Computed values

Cs2PoS2 (Cmc21) by r2SCAN+rVV10 -> electron effective mass m_e* along the a direction 0.36 m₀, electron effective mass along [001] 0.44 m₀, electron effective mass along b 10 m₀
monoclinic Tl2PbCl8 (#12) by r2SCAN+rVV10 shifted to the HSE06 gap -> long-wavelength refractive index 2.02, high-frequency dielectric constant 4.08, refractive index at 589 nm 2.12, long-wavelength Δn 0.218, birefringence value (Δn) at λ = 589 nm 0.249, Abbe number (ν_d) 12
triclinic C18H8N4Se2Te2 (#2) by r2SCAN+rVV10 -> minimum C–H interatomic distance 1.08 angstrom, minimum C–N interatomic distance 1.16 angstrom, d_NN(C–C) 1.34 angstrom, minimum C–Se interatomic distance 1.87 angstrom, minimum C–Te interatomic distance 2.06 angstrom
Sr2YCu3O7 (Pmmm) by r2SCAN -> max. atomic-sphere spin moment m_s 0.38 Bohr magnetons